{"formula": "KAg2FeV2O8", "sg": "P-3", "case": "neutral V-on-Ag antisite, 42-atom cell, from the pure elements", "xc": "DFT (r2SCAN)", "remark": "not the ground state; doubtful", "formation enthalpy [eV]": -2.63}
{"formula": "ZnHg2Mg2S5", "sg": "Cm, no. 8", "case": "neutral mercury on the sulfur site (Hg_S) (next to 1 Hg and 3 Mg), 30-atom cell, μi = μi(pure element)", "xc": "LAK", "remark": "doubtful: it includes the strain energy of another functional's geometry", "formation enthalpy [eV]": 4.28}
{"formula": "HfNi6Si4", "sg": "P-6m2", "case": "neutral Ni vacancy (12-fold site), 33-atom cell, from the pure elements", "xc": "rMS-RPBEl", "remark": "doubtful: it includes the strain energy of another functional's geometry", "formation enthalpy [eV]": 1.56}
{"formula": "mercury thioindate", "sg": "I41/amd, no. 141", "case": "neutral indium vacancy defect (Vac_In), 28-atom cell, μi = μi(pure element)", "xc": "DFT (r2SCAN)", "formation enthalpy [eV]": 6.04}
{"formula": "Rh3La2Ge", "sg": "P63/mmc, no. 194", "case": "neutral rhodium vacancy defect (Vac_Rh), 36-atom cell, μi = μi(pure element)", "xc": "DFT (r2SCAN)", "formation enthalpy [eV]": 1.85}
{"formula": "Bi2Ba2S5", "sg": "C2/m, no. 12", "case": "neutral interstitial hydrogen atom (H_i), 36-atom cell, μi = μi(pure element)", "xc": "optB88-vdW", "remark": "doubtful: it includes the strain energy of another functional's geometry", "formation enthalpy [eV]": 1.18}
{"formula": "IrZr3N", "sg": "Cmcm, no. 63", "case": "neutral zirconium on the iridium site (Zr_Ir), 30-atom cell, μi = μi(pure element)", "xc": "hybrid DFT (HSE06)", "remark": "doubtful: it includes the strain energy of another functional's geometry", "formation enthalpy [eV]": 3.50}
{"formula": "Ga5FeZr", "sg": "P4/mmm, no. 123", "case": "neutral gallium vacancy defect (Vac_Ga) (12-fold site), 28-atom cell, μi = μi(pure element)", "xc": "r2SCAN-L", "remark": "doubtful: it includes the strain energy of another functional's geometry", "formation enthalpy [eV]": 0.63}